Computed values

## polar orthorhombic hafnium(IV) oxide (space group Pca2_1), substitutional Sc impurity at the Hf site complexed with a substitutional Sc impurity at the Hf site, lowest-energy configuration for each charge state
DD-r2SCAN results
remark: the pair may not be bound; not checked against measurements
V_rel (q = -2, EF = VBM): 2.5 Å³
relaxation volume in charge state -2 with the Fermi level at the conduction band minimum: -1.2 Å³
dE_f/dε_∥ ((001) biaxial strain, tension positive, charge state -2, EF = E_VBM): -25 meV/%
strain derivative of the defect formation energy under uniaxial tension along [100], charge state -2, Fermi level at the VBM: 37 meV/%

## gallium mononitride, substitutional Li impurity at the Ga site complexed with a substitutional As impurity at the N site, lowest-energy configuration for each charge state
HSE06 results
remark: not checked against measurements
relaxation volume in charge state 0: 9.6 Å³
rate of change of formation energy with (001) in-plane biaxial tensile strain at charge 0: -56 meV/%
rate of change of the formation energy with uniaxial-stress tensile strain along [100], q = 0, lowest value over orientations: -98 meV/%
strain derivative of the defect formation energy for uniaxial stress along [100] (tensile strain positive), charge state 0, maximum over defect orientations: 127 meV/%

## alpha-aluminum(III) oxide, substitutional Pb impurity at the Al site, lowest-energy configuration for each charge state
DD-r2SCAN results
remark: not checked against measurements
V_rel (q = +1, EF = VBM): 12.1 Å³
relaxation volume in charge state +1 with the Fermi level at the conduction band minimum: 20.2 Å³
dE_f/dε_∥ ((001) biaxial strain, tension positive, charge state +1, EF = E_VBM): -286 meV/%
strain derivative of the defect formation energy under uniaxial tension along [100], charge state +1, Fermi level at the VBM: -101 meV/%

## 4H-carborundum, substitutional S impurity at the C site complexed with a substitutional Mg impurity at the Si site, lowest-energy configuration for each charge state
DD-r2SCAN results
remark: not checked against measurements
V_rel (q = +1, EF = VBM): 15.3 Å³
relaxation volume in charge state +1 with the Fermi level at the conduction band minimum: 15.8 Å³
dE_f/dε_∥ ((001) biaxial strain, tension positive, charge state +1, EF = E_VBM): -514 meV/%
minimum ∂E_form/∂ε over orientations, uniaxial tension along [100] with lateral relaxation, charge state +1, Fermi level at Ev: -240 meV/%
upper limit over orientations of the formation energy vs. tensile strain slope, uniaxial stress along [100], charge +1, Fermi energy at the valence band edge: -187 meV/%